Relaxed structures from a DFT study of interstitial C near the interface of SiO2 on Si(001) (model 2)

They can include metastable forms and reference structures, such as a clean host or a free molecule. Learned potentials proposed many of the starting structures, and made any amorphous part.

A periodic cell (CH6O84Si167, charge +1, net moment 1 μB), relaxed in r2SCAN:
258
Lattice="12.1738 0 0 0 12.1738 0 0.0833 -0.0539 29.9199" pbc="T T T"
H 12.135 8.178 0.064
Si 9.076 6.944 0.208
Si 7.024 10.741 0.526
Si 4.107 5.24 0.665
O 7.859 7.926 0.667
Si 0.934 0.4 0.812
O 8.612 5.57 0.929
H 3.524 1.224 1.126
Si 10.066 3.001 1.086
O 3.855 6.789 1.063
Si 11.169 7.75 1.091
O 2.042 11.414 1.149
Si 4.91 1.752 1.216
Si 0.029 4.091 1.214
Si 10.909 11.635 1.256
Si 7.315 8.84 1.93
O 2.98 9.09 1.898
Si 6.148 0.044 2.204
Si 8.737 4.582 2.229
Si 1.135 2.328 2.293
Si 4.737 3.75 2.367
Si 3.538 7.64 2.416
Si 9.92 1.141 2.479
Si 12.056 6.059 2.462
Si 10.991 9.646 2.464
Si 2.511 10.557 2.457
Si 6.739 4.264 3.53
Si 5.59 7.991 3.508
Si 7.929 0.653 3.631
Si 9.027 9.181 3.622
Si 4.358 11.49 3.614
Si 2.958 2.996 3.675
Si 1.79 6.664 3.709
Si 10.274 5.45 3.821
Si 0.629 10.217 3.832
Si 11.647 1.807 3.868
Si 6.132 6.116 4.894
Si 3.68 1.155 4.973
Si 7.309 2.469 4.986
Si 9.638 7.341 5.04
Si 4.937 9.703 5.012
Si 8.489 10.986 5.015
Si 2.396 4.825 5.05
Si 0.045 12.101 5.127
Si 10.976 3.647 5.156
Si 1.22 8.421 5.167
Si 5.489 1.825 6.347
Si 4.29 5.473 6.307
Si 1.894 0.561 6.412
Si 9.111 3.029 6.42
Si 7.853 6.698 6.405
Si 11.494 7.882 6.434
Si 3.099 9.089 6.404
Si 6.702 10.356 6.404
Si 10.333 11.535 6.403
Si 0.617 4.266 6.485
Si 6.093 0.005 7.739
Si 4.887 3.652 7.714
Si 3.679 7.262 7.744
Si 9.738 1.188 7.759
Si 1.255 2.393 7.769
Si 8.505 4.867 7.76
Si 12.146 6.084 7.815
Si 7.278 8.526 7.768
Si 10.936 9.723 7.781
Si 2.478 10.914 7.771
Si 7.92 0.584 9.107
Si 11.584 1.778 9.111
Si 3.07 3.038 9.112
Si 6.689 4.247 9.121
Si 1.829 6.714 9.121
Si 5.458 7.916 9.131
Si 9.104 9.123 9.126
Si 0.619 10.334 9.113
Si 4.285 11.576 9.118
Si 10.316 5.46 9.151
Si 3.668 1.205 10.494
Si 7.29 2.386 10.464
Si 10.947 3.595 10.458
Si 2.445 4.87 10.454
Si 6.102 6.095 10.47
Si 9.725 7.314 10.487
Si 1.223 8.534 10.505
Si 4.86 9.754 10.488
Si 8.527 10.948 10.493
Si 12.197 12.136 10.508
Si 9.118 2.959 11.809
Si 0.6 4.246 11.783
Si 4.274 5.482 11.811
Si 7.905 6.734 11.848
Si 11.538 7.947 11.847
Si 6.686 10.381 11.83
Si 1.857 0.576 11.874
Si 5.486 1.795 11.867
Si 3.034 9.194 11.868
Si 10.367 11.519 11.87
Si 1.248 2.445 13.149
Si 8.498 4.82 13.084
Si 12.119 6.068 13.113
Si 3.691 7.334 13.133
Si 9.723 1.147 13.223
Si 4.901 3.659 13.177
Si 7.333 8.606 13.206
Si 10.978 9.729 13.318
Si 6.039 12.13 13.265
Si 2.43 10.955 13.351
Si 10.27 5.43 14.448
Si 1.796 6.73 14.354
Si 11.605 1.816 14.482
Si 3.08 3.043 14.509
Si 6.737 4.27 14.525
Si 5.505 7.974 14.51
Si 7.877 0.525 14.6
Si 9.109 9.208 14.675
Si 4.273 11.508 14.749
Si 0.594 10.366 14.762
Si 2.541 4.997 15.693
Si 7.41 2.45 15.847
Si 10.968 3.636 15.807
Si 6.344 6.207 15.805
Si 9.369 7.135 15.79
Si 1.184 8.347 15.928
Si 12.143 0.147 16.047
Si 3.674 1.284 15.967
Si 4.862 9.581 16.124
Si 8.479 10.994 16.174
O 7.863 6.675 16.402
Si 0.667 4.397 16.986
Si 4.221 6.032 17.039
Si 11.412 7.485 17.032
Si 5.579 1.993 17.2
Si 9.348 2.611 17.206
Si 10.098 0.265 17.295
Si 3.214 8.225 17.291
Si 1.83 0.828 17.364
Si 6.746 9.961 17.564
C 11.977 5.855 17.945
O 5.344 3.346 18.074
O 6.035 0.847 18.244
H 2.21 11.821 18.181
O 11.232 8.546 18.251
Si 1.509 2.893 18.532
O 9.113 3.408 18.639
Si 4.281 4.391 18.71
O 2.981 8.521 18.888
O 2.921 3.556 19.031
Si 6.024 11.62 19.042
O 11.705 5.803 19.124
O 8.882 7.825 19.318
Si 7.323 8.364 19.33
O 9.702 10.246 19.418
O 6.299 7.093 19.483
Si 10.225 8.729 19.493
Si 10.419 11.695 19.497
O 4.523 11.389 19.618
O 0.491 2.85 19.784
O 12.002 11.668 19.898
O 4.875 4.944 20.105
Si 8.896 3.263 20.247
O 7.058 11.745 20.286
O 7.849 2.059 20.501
Si 2.948 8.326 20.503
H 7.141 9.171 20.558
O 9.628 0.224 20.723
Si 5.408 6.369 20.654
O 2.298 0.048 20.764
O 11.062 8.605 20.846
O 10.317 2.939 20.939
O 8.251 4.555 20.982
O 4.122 7.305 20.978
O 1.481 7.833 20.957
Si 3.624 11.291 20.959
Si 8.074 0.559 21.061
Si 11.893 2.755 21.198
O 3.206 9.754 21.192
Si 0.731 12.111 21.189
Si 12.214 7.87 21.702
O 0.132 1.308 21.792
O 11.681 6.368 21.864
O 6.317 6.013 21.952
O 4.516 11.742 22.216
O 0.162 3.851 22.276
Si 7.361 4.816 22.327
O 0.686 10.988 22.319
H 7.858 0.45 22.505
O 6.616 3.438 22.776
Si 12.031 5.267 22.97
O 0.105 8.633 23.14
O 8.285 5.253 23.589
Si 12.232 10.196 23.56
O 4.969 1.584 23.74
O 1.184 5.773 23.719
Si 4.588 0.02 23.762
O 10.722 10.745 23.787
Si 6.123 2.639 24.102
O 10.86 5.243 24.064
O 3.14 11.922 24.433
Si 9.443 4.778 24.627
O 5.709 11.39 24.59
O 9.526 3.161 24.726
O 7.323 1.822 24.838
O 8.21 10.641 24.751
O 6.332 8.874 24.944
O 0.974 10.457 24.878
O 3.263 5.216 25.025
O 5.643 6.341 24.966
Si 9.73 11.088 25.02
O 5.504 3.73 25.111
O 9.67 0.528 25.242
Si 1.677 5.39 25.192
Si 6.728 10.393 25.324
Si 8.828 1.899 25.445
Si 4.768 5.094 25.512
Si 2.393 10.962 25.49
O 1.011 3.958 25.605
Si 6.07 7.601 25.883
O 3.334 9.7 25.869
O 9.218 5.447 26.087
O 1.292 6.603 26.201
O 10.303 10.164 26.218
O 2.926 2.41 26.602
O 7.403 7.255 26.73
O 0.463 1.542 26.813
Si 1.394 2.893 26.771
O 4.875 7.904 26.93
O 2.149 11.723 26.893
O 8.76 2.223 27.027
O 6.67 10.55 26.958
O 4.745 5.163 27.131
H 3.648 2.683 27.178
Si 8.295 6.027 27.279
Si 3.743 8.991 27.275
O 12.025 8.494 27.495
Si 1.102 7.425 27.583
Si 11.129 9.862 27.562
Si 0.904 0.216 27.667
O 7.322 4.822 27.78
O 2.436 8.293 27.921
O 11.996 11.204 27.852
O 5.451 2.922 28.088
O 1.136 3.687 28.143
Si 5.788 4.514 28.163
O 5.506 0.295 28.262
O 4.423 10.051 28.31
Si 5.833 10.869 28.335
O 9.286 0.141 28.496
Si 8.876 1.71 28.536
O 9.174 6.592 28.525
O 0.93 6.28 28.739
O 10.006 9.771 28.758
Si 5.87 1.671 29.04
O 1.271 0.73 29.166
O 7.463 1.804 29.313
Si 1.316 4.784 29.29
O 9.883 2.636 29.4
O 5.502 5.125 29.626
Si 9.395 11.078 29.574
O 2.886 4.707 29.749

A periodic cell (CH6O84Si167, charge +2), relaxed in r2SCAN:
258
Lattice="12.1738 0 0 0 12.1738 0 0.0833 -0.0539 29.9199" pbc="T T T"
H 12.151 8.191 0.069
Si 9.073 6.934 0.181
Si 7.016 10.741 0.536
Si 4.133 5.258 0.662
O 7.87 7.915 0.685
Si 0.941 0.402 0.822
O 8.63 5.554 0.909
H 3.53 1.236 1.143
Si 10.075 2.999 1.094
O 3.921 6.81 1.08
Si 11.172 7.748 1.077
Si 4.92 1.758 1.215
Si 0.039 4.085 1.21
O 2.05 11.419 1.164
Si 10.912 11.636 1.264
Si 7.327 8.842 1.934
O 3 9.098 1.919
Si 6.154 0.049 2.213
Si 8.751 4.59 2.227
Si 1.148 2.33 2.299
Si 4.755 3.76 2.364
Si 3.567 7.651 2.427
Si 9.928 1.14 2.491
Si 12.071 6.062 2.451
Si 10.995 9.641 2.463
Si 2.522 10.565 2.471
Si 6.751 4.276 3.533
Si 5.612 8.004 3.54
Si 7.937 0.659 3.642
Si 9.04 9.187 3.642
Si 4.371 11.501 3.633
Si 2.975 3.004 3.676
Si 1.801 6.666 3.713
Si 10.291 5.461 3.82
Si 0.634 10.221 3.844
Si 11.659 1.814 3.876
Si 6.152 6.124 4.906
Si 3.692 1.167 4.987
Si 7.321 2.481 4.99
Si 9.658 7.347 5.048
Si 4.952 9.717 5.034
Si 8.499 10.995 5.031
Si 2.416 4.831 5.053
Si 0.052 12.105 5.14
Si 10.988 3.658 5.158
Si 1.24 8.424 5.175
Si 4.305 5.484 6.316
Si 1.907 0.571 6.427
Si 5.503 1.841 6.356
Si 9.121 3.04 6.424
Si 7.874 6.706 6.421
Si 11.513 7.889 6.45
Si 3.115 9.096 6.43
Si 6.721 10.369 6.432
Si 10.347 11.544 6.424
Si 0.629 4.272 6.487
Si 4.904 3.669 7.722
Si 6.107 0.026 7.753
Si 9.751 1.207 7.768
Si 1.266 2.405 7.778
Si 8.523 4.875 7.77
Si 12.164 6.086 7.822
Si 3.704 7.263 7.763
Si 7.301 8.533 7.785
Si 10.953 9.729 7.799
Si 2.486 10.922 7.793
Si 7.938 0.604 9.124
Si 11.594 1.796 9.124
Si 3.083 3.057 9.113
Si 6.704 4.26 9.134
Si 1.845 6.716 9.128
Si 0.63 10.346 9.145
Si 4.305 11.593 9.131
Si 10.331 5.461 9.162
Si 5.493 7.909 9.154
Si 9.129 9.124 9.151
Si 12.194 -0.011 10.531
Si 3.676 1.232 10.494
Si 7.308 2.411 10.478
Si 10.961 3.609 10.483
Si 2.458 4.88 10.469
Si 6.144 6.092 10.514
Si 9.746 7.306 10.506
Si 1.234 8.523 10.516
Si 4.894 9.759 10.485
Si 8.547 10.965 10.498
Si 9.131 2.971 11.842
Si 0.615 4.261 11.805
Si 4.287 5.494 11.825
Si 3.06 9.208 11.839
Si 6.725 10.367 11.838
Si 1.864 0.619 11.875
Si 5.499 1.812 11.867
Si 7.962 6.701 11.91
Si 11.556 7.928 11.869
Si 10.364 11.543 11.904
Si 3.736 7.371 13.131
Si 1.227 2.469 13.19
Si 4.914 3.669 13.189
Si 8.594 4.802 13.195
Si 12.147 6.066 13.17
Si 7.402 8.599 13.227
Si 6.049 12.129 13.232
Si 9.682 1.168 13.271
Si 10.989 9.73 13.302
Si 2.436 10.974 13.292
Si 1.825 6.831 14.351
Si 11.576 1.822 14.521
Si 3.08 3.058 14.534
Si 5.562 7.995 14.517
Si 6.748 4.279 14.553
Si 10.4 5.341 14.609
Si 7.811 0.53 14.651
Si 9.184 9.165 14.716
Si 0.603 10.411 14.692
Si 4.274 11.492 14.681
Si 2.763 5.131 15.599
Si 6.467 6.248 15.82
Si 3.596 1.201 15.908
Si 7.206 2.437 15.927
Si 9.525 7.107 15.889
Si 1.229 8.489 15.915
Si 12.077 0.112 16.025
Si 10.956 3.495 16.076
Si 4.895 9.627 16.095
Si 8.476 10.961 16.172
O 7.974 6.678 16.439
Si 4.353 6.172 16.982
Si 11.621 7.498 17.145
Si 9.15 2.537 17.215
Si 10.041 0.25 17.303
Si 1.833 0.518 17.313
Si 5.325 1.956 17.275
C 0.086 3.597 17.313
Si 1.208 4.965 17.288
Si 3.251 8.321 17.263
Si 6.743 9.976 17.563
O 0.438 6.315 17.753
H 2.252 11.388 17.89
O 4.624 3.166 18.131
O 5.938 0.912 18.351
O 11.236 8.35 18.454
O 1.666 1.572 18.583
O 8.879 3.371 18.619
Si 3.945 4.549 18.595
O 2.204 4.305 18.66
Si 0.883 2.981 18.787
O 3.026 8.576 18.869
Si 6.048 11.63 19.059
O 9.677 10.22 19.31
O 8.764 7.822 19.398
Si 7.19 8.32 19.352
O 6.176 7.023 19.472
Si 10.442 11.642 19.476
Si 10.124 8.701 19.558
O 4.587 11.275 19.657
O 12.032 11.549 19.85
O 4.56 4.928 20.036
Si 8.877 3.244 20.236
O 7.132 11.73 20.259
Si 2.895 8.343 20.477
O 7.936 2.005 20.644
Si 5.246 6.295 20.621
H 6.936 9.12 20.572
O 9.704 0.145 20.749
O 10.409 3.006 20.69
O 2.349 12.119 20.728
O 1.368 7.954 20.827
Si 12.003 2.885 20.93
O 8.244 4.52 21.007
O 3.992 7.253 20.979
O 10.892 8.665 20.962
Si 3.672 11.223 20.988
Si 8.152 0.477 21.11
Si 0.774 12.111 21.09
O 3.227 9.703 21.258
O 0.267 1.423 21.458
Si 12.159 7.955 21.676
O 11.694 6.42 21.783
O 6.172 5.865 21.877
O 0.21 3.93 22.092
O 4.55 11.711 22.239
Si 7.29 4.757 22.314
O 0.621 11.161 22.362
H 7.923 0.287 22.542
O 6.591 3.364 22.769
Si 12.002 5.288 22.876
O 0.147 8.713 23.101
O 8.173 5.257 23.583
Si 12.21 10.268 23.556
O 1.103 5.779 23.713
Si 4.571 0.003 23.783
O 4.919 1.571 23.762
O 10.68 10.742 23.795
O 10.768 5.192 23.893
Si 6.079 2.62 24.118
O 3.113 11.897 24.421
Si 9.38 4.777 24.569
O 5.686 11.404 24.644
O 9.454 3.163 24.695
O 8.182 10.625 24.772
O 7.267 1.815 24.886
O 5.56 6.357 24.947
O 6.284 8.88 24.943
O 0.934 10.493 24.892
O 3.194 5.207 25.016
Si 9.698 11.09 25.031
O 5.458 3.748 25.08
O 9.629 0.532 25.236
Si 1.609 5.395 25.184
Si 6.703 10.384 25.348
Si 8.788 1.902 25.45
Si 4.704 5.097 25.495
Si 2.364 10.967 25.5
O 0.927 3.973 25.612
Si 6.023 7.598 25.871
O 3.289 9.696 25.889
O 9.218 5.467 26.033
O 1.244 6.618 26.189
O 10.283 10.185 26.237
O 2.9 2.442 26.484
Si 1.373 2.9 26.749
O 7.372 7.24 26.688
O 0.436 1.554 26.836
O 4.852 7.905 26.945
O 2.138 11.748 26.897
O 8.774 2.236 27.031
O 6.657 10.523 26.984
H 3.616 2.606 27.108
O 4.707 5.155 27.115
Si 8.277 6.021 27.233
Si 3.714 8.986 27.29
O 12.003 8.499 27.503
Si 1.074 7.425 27.582
Si 11.116 9.872 27.571
Si 0.89 0.225 27.678
O 7.302 4.81 27.72
O 2.412 8.278 27.936
O 11.99 11.207 27.87
O 5.436 2.912 28.07
O 1.21 3.679 28.144
Si 5.77 4.507 28.128
O 5.498 0.287 28.272
O 4.396 10.049 28.326
Si 5.811 10.858 28.348
O 9.282 0.147 28.507
Si 8.876 1.717 28.539
O 9.138 6.587 28.497
O 0.898 6.268 28.728
O 9.998 9.775 28.774
Si 5.865 1.673 29.032
O 1.272 0.734 29.177
O 7.457 1.813 29.305
Si 1.325 4.787 29.286
O 9.881 2.636 29.413
O 5.506 5.119 29.597
Si 9.387 11.084 29.583
O 2.882 4.759 29.784

A periodic cell (CH6O84Si167, charge +2), relaxed in r2SCAN:
258
Lattice="12.1738 0 0 0 12.1738 0 0.0833 -0.0539 29.9199" pbc="T T T"
H 12.143 8.172 0.07
Si 9.079 6.932 0.203
Si 7.02 10.733 0.518
Si 4.112 5.234 0.662
O 7.865 7.912 0.676
Si 0.936 0.392 0.809
O 8.62 5.555 0.926
H 3.524 1.218 1.129
Si 10.072 2.99 1.084
O 3.861 6.782 1.071
Si 11.171 7.739 1.087
Si 4.912 1.744 1.21
Si 0.034 4.081 1.207
O 2.04 11.406 1.156
Si 10.909 11.626 1.255
Si 7.316 8.836 1.923
O 2.976 9.08 1.912
Si 6.15 0.034 2.199
Si 8.741 4.571 2.227
Si 1.138 2.32 2.291
Si 4.742 3.741 2.364
Si 3.542 7.632 2.42
Si 9.92 1.128 2.481
Si 12.059 6.048 2.458
Si 10.987 9.634 2.46
Si 2.51 10.55 2.461
Si 6.74 4.255 3.528
Si 5.595 7.983 3.516
Si 7.928 0.644 3.632
Si 9.024 9.172 3.628
Si 4.363 11.485 3.615
Si 2.963 2.987 3.672
Si 1.786 6.65 3.714
Si 10.278 5.44 3.821
Si 0.621 10.21 3.836
Si 11.65 1.803 3.866
Si 6.136 6.106 4.894
Si 3.684 1.147 4.975
Si 7.311 2.461 4.986
Si 9.64 7.329 5.038
Si 4.938 9.694 5.013
Si 8.488 10.978 5.018
Si 2.402 4.812 5.051
Si 0.042 12.092 5.129
Si 10.981 3.64 5.158
Si 1.22 8.409 5.165
Si 5.491 1.821 6.348
Si 4.29 5.467 6.309
Si 1.895 0.56 6.411
Si 9.111 3.025 6.419
Si 7.85 6.693 6.409
Si 11.489 7.877 6.437
Si 3.095 9.085 6.406
Si 6.7 10.353 6.409
Si 10.332 11.532 6.407
Si 0.62 4.262 6.486
Si 6.092 0 7.743
Si 4.891 3.647 7.715
Si 3.678 7.254 7.745
Si 9.739 1.184 7.761
Si 1.26 2.388 7.771
Si 8.509 4.862 7.76
Si 12.151 6.079 7.815
Si 7.277 8.519 7.77
Si 10.935 9.715 7.784
Si 2.475 10.907 7.773
Si 7.919 0.585 9.108
Si 11.584 1.781 9.11
Si 3.072 3.039 9.112
Si 6.689 4.248 9.122
Si 1.826 6.716 9.124
Si 5.452 7.917 9.133
Si 9.1 9.124 9.13
Si 0.618 10.335 9.115
Si 4.283 11.578 9.12
Si 10.314 5.463 9.151
Si 3.669 1.205 10.496
Si 7.292 2.387 10.463
Si 10.951 3.597 10.457
Si 2.447 4.869 10.454
Si 6.103 6.095 10.471
Si 9.726 7.312 10.49
Si 1.222 8.532 10.51
Si 4.857 9.75 10.494
Si 8.526 10.947 10.498
Si 12.198 12.136 10.508
Si 9.116 2.966 11.808
Si 0.598 4.252 11.783
Si 4.27 5.488 11.81
Si 7.9 6.74 11.85
Si 11.535 7.955 11.85
Si 6.684 10.388 11.834
Si 1.856 0.583 11.873
Si 5.487 1.802 11.866
Si 3.027 9.202 11.873
Si 10.367 11.526 11.869
Si 1.249 2.45 13.149
Si 8.497 4.824 13.084
Si 12.118 6.073 13.114
Si 3.69 7.336 13.137
Si 9.725 1.153 13.221
Si 4.9 3.664 13.174
Si 7.334 8.606 13.213
Si 10.978 9.736 13.321
Si 6.04 12.136 13.267
Si 2.427 10.963 13.355
Si 10.265 5.44 14.447
Si 1.789 6.742 14.357
Si 11.604 1.826 14.482
Si 3.078 3.054 14.508
Si 6.73 4.28 14.527
Si 5.498 7.987 14.511
Si 7.879 0.535 14.6
Si 9.11 9.223 14.679
Si 4.272 11.519 14.749
Si 0.591 10.38 14.765
Si 2.543 5.007 15.694
Si 7.412 2.459 15.844
Si 10.965 3.645 15.805
Si 6.34 6.217 15.807
Si 9.367 7.142 15.793
Si 1.182 8.358 15.932
Si 3.673 1.294 15.965
Si 12.138 0.158 16.051
Si 4.862 9.594 16.127
Si 8.476 11.004 16.18
O 7.859 6.688 16.397
Si 0.666 4.402 16.983
Si 4.217 6.045 17.043
Si 11.412 7.496 17.035
Si 5.58 2.002 17.201
Si 9.344 2.621 17.211
Si 10.095 0.275 17.303
Si 3.215 8.239 17.294
Si 1.829 0.839 17.363
Si 6.744 9.97 17.568
C 11.948 5.845 17.945
O 5.348 3.361 18.064
O 6.036 0.856 18.24
H 2.215 11.838 18.183
O 11.233 8.548 18.258
Si 1.511 2.902 18.538
O 9.106 3.421 18.637
Si 4.286 4.399 18.713
O 2.985 8.534 18.887
O 2.925 3.562 19.023
Si 6.021 11.63 19.045
O 11.626 5.778 19.107
O 8.879 7.829 19.31
Si 7.321 8.368 19.335
O 9.699 10.25 19.411
O 6.294 7.101 19.484
Si 10.22 8.733 19.497
Si 10.415 11.698 19.506
O 4.519 11.4 19.614
O 0.49 2.865 19.782
O 12 11.668 19.895
O 4.878 4.95 20.105
Si 8.893 3.271 20.248
O 7.058 11.751 20.285
O 7.849 2.062 20.493
Si 2.949 8.335 20.505
H 7.143 9.179 20.56
O 9.624 0.224 20.73
Si 5.407 6.376 20.66
O 2.295 0.05 20.757
O 11.055 8.606 20.85
O 10.315 2.94 20.93
O 1.476 7.847 20.945
O 8.248 4.56 20.984
O 4.116 7.307 20.976
Si 3.624 11.3 20.96
Si 8.07 0.566 21.064
Si 11.89 2.758 21.198
O 3.212 9.761 21.193
Si 0.73 12.111 21.188
Si 12.214 7.874 21.701
O 0.13 1.31 21.783
O 11.694 6.367 21.853
O 6.318 6.02 21.954
O 4.517 11.756 22.213
O 0.159 3.851 22.277
Si 7.358 4.819 22.331
O 0.687 10.989 22.317
H 7.85 0.46 22.506
O 6.611 3.441 22.776
Si 12.034 5.27 22.968
O 0.107 8.633 23.139
O 8.283 5.252 23.593
Si 12.233 10.197 23.56
O 4.969 1.587 23.748
O 1.188 5.771 23.717
Si 4.589 0.024 23.762
O 10.724 10.745 23.785
Si 6.125 2.642 24.105
O 10.859 5.253 24.057
O 3.141 11.92 24.431
Si 9.447 4.779 24.625
O 5.711 11.39 24.584
O 9.535 3.163 24.727
O 8.213 10.642 24.749
O 7.33 1.825 24.833
O 6.335 8.873 24.941
O 0.974 10.456 24.878
O 3.265 5.206 25.028
O 5.642 6.34 24.965
Si 9.733 11.088 25.018
O 5.513 3.731 25.119
O 9.676 0.528 25.242
Si 1.679 5.384 25.19
Si 6.73 10.392 25.317
Si 8.834 1.899 25.442
Si 4.77 5.093 25.513
Si 2.395 10.959 25.488
O 1.01 3.953 25.604
Si 6.072 7.6 25.88
O 3.335 9.696 25.867
O 9.225 5.446 26.087
O 1.293 6.596 26.201
O 10.305 10.164 26.218
O 2.923 2.393 26.599
O 7.406 7.254 26.728
O 0.46 1.537 26.816
Si 1.395 2.886 26.766
O 4.88 7.903 26.931
O 2.15 11.717 26.894
O 8.762 2.219 27.026
O 6.67 10.55 26.953
O 4.747 5.164 27.133
H 3.652 2.687 27.155
Si 8.298 6.026 27.273
Si 3.744 8.986 27.271
O 12.028 8.488 27.497
Si 1.105 7.42 27.58
Si 11.133 9.857 27.558
Si 0.905 0.21 27.665
O 7.327 4.821 27.782
O 2.439 8.286 27.921
O 11.997 11.198 27.86
O 5.456 2.922 28.089
O 1.145 3.681 28.141
Si 5.793 4.515 28.161
O 5.505 0.293 28.261
O 4.421 10.048 28.31
Si 5.828 10.866 28.323
O 9.288 0.134 28.497
Si 8.877 1.703 28.532
O 9.176 6.59 28.523
O 0.932 6.277 28.741
O 10.009 9.761 28.758
Si 5.874 1.669 29.034
O 1.274 0.723 29.168
O 7.466 1.795 29.315
Si 1.321 4.781 29.282
O 9.887 2.623 29.403
O 5.506 5.121 29.627
Si 9.396 11.067 29.567
O 2.887 4.704 29.756
